compound; symmetry; system; functional; remark; result
pristine (010) facet of Pnma NiSi (smallest lattice constant b); -; "C atom (in CH3; bonded to 3 H, and to Si of the surface) of reacted AlMe2Cl (split into CH3AlCl (on Ni and Si) and CH3 (on Si)), θ = 0.89 nm⁻²"; r2SCAN on r2SCAN+rVV10 geometries; "the thin slab distorts; the surface is metastable, as it has a lower form; other products may be lower"; "ground-state partial charge on C from Bader analysis -0.69 e; QTAIM charge of C in the presence of the core hole, including the hole's charge -1.41 e; gain in QTAIM electron population of the adsorbate due to the core hole (exaggerates the charge transfer) 0.40"
MgSiO3 glass; -; reaction Si-O + HF → Si-F + H-O of one molecule with one Si-O bond, at one 1.62 Å bond picked as typical, with the attacked Si bonded to 4 O, and the leaving O to 1 Si and 2 Mg at angles of 98° and 130° to the bond, with the molecule beside it, before it reacts; r2SCAN+rVV10; "a learned potential made the glass; other bonds change too"; "Bader charge on the attacked Si atom 3.23 e; Bader charge of the leaving oxygen -1.62 e; partial charge (Bader) on the molecule's F -0.82 e; AIM charge on the hydrogen atom being transferred 0.70 e"
the reaction BN* → B* + N* on Al/Co-terminated CoAl(110); -; -; RPBE//rev-vdW-DF2; -; activation barrier relative to the adsorbed reactant 1.57 eV
RhBe; #221; -; RPBE + Boltzmann transport; the same calculation in r2SCAN missed its lab check; "EMFP at 295 K (ρλ product / phonon-limited resistivity) 8.34 nm; current-weighted electron MFP at 295 K 9.08 nm"
α-cristobalite SiO2(101) with 4.9 single silanols per nm²; -; reaction O-H* + SiH2(NEt2)2 → O-SiH(NEt2)2* + H2 (first ligand exchange), 1.63 nm² cell; r2SCAN+rVV10; -; "H-H distance at the transition state (a bond that the reaction forms) 1.16 Å; TS bond length of the new Si-O bond 1.85 angstrom; TS bond length of the scissile O-H bond 1.12 angstrom; TS bond length of the scissile Si-H bond 1.68 angstrom; lower limit on νi of the TS imaginary mode 1070 1/cm"
interstitial F in the subsurface of Si-terminated tetragonal MoSi2(112); -; weakest-bound of 4 F_ads per cell (4.8 nm⁻²) taken to its lowest-energy F_sub site ≤ 2.15 Å deep, the rest remaining F_ads; rev-vdW-DF2; a host atom moved far off its site; "vertical offset of F above the highest atoms of the clean substrate -1.99 angstrom; minimum F–Si interatomic distance 1.77 angstrom; minimum F–Mo interatomic distance 2.20 angstrom; distance d_F–F to the nearest neighbouring F of the overlayer 4.51 angstrom; atoms-in-molecules (AIM) charge of fluorine -0.91 e"
the reactant complex of the gas-phase ligand exchange Rh(CH2CHCHCH2)Cp + AlCl3 → Rh(CH2CHCHCH2)Cl + AlCpCl2; -; singlet; ωB97X-D3(BJ); -; "entropy with respect to the infinitely separated reactants (298 K, 1 bar) -190.7 J/(mol K); Rh–Al bond length (additional bond between the reactants) 2.55 angstrom; Rh-Al Mayer bond order (extra bond between the reactants) 0.38; sum of Hirshfeld charges on the atoms of the first reactant 0.48 e"
Si-terminated ZrSi2(021) surface with an adsorbed layer of atomic fluorine (lattice constants c < a < b); -; slab cell with a surface area of 0.92 nm²; RPBE//rev-vdW-DF2; "not checked against measurements; lies above a mixture of thinner and denser layers in rev-vdW-DF2"; average formation energy per adsorbate at a coverage of 4.4 nm⁻², relative to gas-phase F2 -3.79 eV
low-density amorphous InGaZnO4 (5.53 g/cm³); -; "Ga atom (neighbours O at 1.83, 1.83, 1.84 and 1.85 Å; nearest metal In at 3.04 Å; 4.77 Å from the defect) at an O vacancy (charge +1; the missing O was bonded to 1 Ga and 2 Zn; nearest metals Ga at 1.6 Å, Zn at 1.9 Å, Ga at 3.0 Å, Zn at 3.2 Å and Ga at 3.7 Å)"; LAK on r2SCAN geometries; "not checked against measurements; a learned potential made the glass; the isotropic part lacks core polarization; this form is never the stable one in HSE06"; "a_iso for ⁶⁹Ga 22.2 MHz; principal value of A(⁶⁹Ga) with the smallest magnitude 20.5 MHz; principal ⁶⁹Ga hyperfine coupling constant of intermediate magnitude 20.6 MHz; largest-magnitude ⁶⁹Ga A-tensor principal component 25.5 MHz"
gaseous MoOCl2; -; -; r2SCAN-D4//ωB97X-D3(BJ); the singlet is spin-contaminated, so the true gap may be twice this; singlet–triplet gap (ES − ET) 24.1 kJ mol⁻¹
elementary step Mo(CO)* → Mo* + CO* on the Si-terminated Mo3Si(110) slab; -; -; harmonic transition-state theory on rev-vdW-DF2; "this method missed its lab check on barriers; an earlier saddle may be higher"; "log10 of the forward rate constant in s⁻¹ at 200 °C 8.3; log10 of the forward rate constant in s⁻¹ at 300 °C 8.9; log10 of the forward rate constant in s⁻¹ at 400 °C 9.4; lg(k_rev/s⁻¹) at 300 °C, site-normalised, unit coverages 10.1"
*BF2 → *BF + *F over Rh(111); -; -; harmonic transition-state theory on r2SCAN+rVV10//rev-vdW-DF2; "the same calculation in rev-vdW-DF2 missed its lab check on barriers; the slab's lower magnetic state isn't used"; "log10 of the forward rate constant in s⁻¹ at 200 °C 3.5; log10 of the forward rate constant in s⁻¹ at 300 °C 5.1; log10 of the forward rate constant in s⁻¹ at 400 °C 6.2; lg(k_rev/s⁻¹) at 300 °C, site-normalised, unit coverages 8.0"
TiN; Fm-3m; in tension along [100], other stresses relaxed; r²SCAN; past the first instability in r2SCAN; "effective elastic modulus of the slowest sound wave at tensile strain ε = 10% 81.7 GPa; effective elastic modulus of the slowest sound wave at tensile strain ε = 12.5% 35.6 GPa"
the transition state of the gas-phase silylation MoO2Br2 + Si2H6 → MoO2(SiH3)Br + SiH3Br; -; singlet path; ωB97X-D3(BJ); -; "r(Mo–Br) for the bond being broken 2.63 angstrom; bond order (Mayer) of the Mo–Br bond undergoing cleavage 0.61; breaking Si–Si bond length 2.75 angstrom; Mayer bond order of the breaking Si-Si bond 0.29; distance between the Mo and Si atoms of the bond being made 2.53 angstrom; forming-bond Mo-Si Mayer BO 0.83"
the gas-phase ligand exchange WF6 + Al(CH3)3 → W(CH3)F5 + Al(CH3)2F; -; -; ωB97M-V//ωB97X-D3(BJ); -; "Eckart tunneling coefficient of the highest-lying transition state at 100 °C 1; Eckart tunneling coefficient of the highest-lying transition state at 200 °C 1; Eckart tunneling coefficient of the highest-lying transition state at 300 °C 1; Eckart tunneling coefficient of the highest-lying transition state at 400 °C 1"
one Li atom on a free-standing octahedral (1T) PtS2 monolayer missing one S atom from the upper face and a nearest S atom from the lower face; -; -; rev-vdW-DF2 on r2SCAN+rVV10 geometries; "the same calculation in r2SCAN+rVV10 missed its lab check; the empty opening is metastable"; "E_sheet + E_free atom − E_sheet+atom at the most stable site 2.97 eV; ETS − E_free atom for penetration through the sheet -1.49 eV; energy at the most stable site relative to an adatom on the pristine sheet -0.86 eV; energy of the penetration transition state referenced to the adatom on the pristine sheet 0.63 eV"